Calculations on the Mn-Au compound MnAu2 (I4/mmm) with PBE yield a formation enthalpy of -0.1 eV/atom. With GW (G0W0@PBE), we obtain for rock-salt NaI a calculated energy band gap of 5.6 eV. In the lab, it shows a band gap of 5.9 eV (300 K, Tl-activated scintillator). Calculations on ordered W0.25Mo0.75Te2 (Imm2) with rVV10 yield an a of 3.599 Å, a lattice constant b of 28.47 Å, a lattice constant c of 6.233 Å, a density of 7.762 g/cm³, an average distance from each atom to its closest neighbor of 2.765 Å and a distance from tungsten to the closest atom in its first coordination shell of 2.765 Å. With PBEsol, we obtain for the Ni-Ru compound NiRu2 (P-3m1) a density of 11.50 g/cm³, an average distance from each atom to its closest neighbor of 2.590 Å, an a of 2.628 Å, a lattice constant c of 6.299 Å and a ⟨d⟩ from the Ru site to its 3 NNs of 2.590 Å. Calculations on MoLiP2O8 (P2_1/c) with PBE yield a minimum Mo–neighbor distance d_min of 1.889 Å. With PW91, we obtain for AuCu3Sn4 (C2/m) a lowest q = 0 optical phonon frequency ν_opt (minus sign if imaginary) of 46.63 cm^-1. With r2SCAN+rVV10, we obtain for ordered In0.5Sc0.25Al0.25N (Cm) (-1% [100] uniaxial strain) an electron effective mass of 0.21 m_0. With HSE06@PBE, we obtain for GeSi2O6 (C2) ((001) plane strained biaxially by +2%) a calculated Eg (direct) of 6.821 eV. Calculations on CoSb6Te2 (P-62m) with LDA yield a lowest q = 0 optical phonon frequency ν_opt (minus sign if imaginary) of -59.02 cm^-1. Calculations on L12 Ag3Au with PBE+SOC yield a DOS near EF (about ±0.2 eV) of 0.275 states/eV per atom and an average band velocity magnitude at EF of 10.28 10⁵ m/s. With PW91, we obtain for WP (F-43m) a DOS near EF (about ±0.2 eV) of 1.468 states/eV per atom, an average band velocity magnitude at EF of 3.242 10⁵ m/s and an energy per atom referenced to the WC-type structure of 964.7 meV atom⁻¹. With PET-OMat-S (machine-learned potential), we obtain for hafnium tungsten oxide (HfWO4) (I-4m2) (remark: doubtful: it relaxed to a cell whose proportions differ from the given one's by over 8%) a compression modulus of 176 GPa.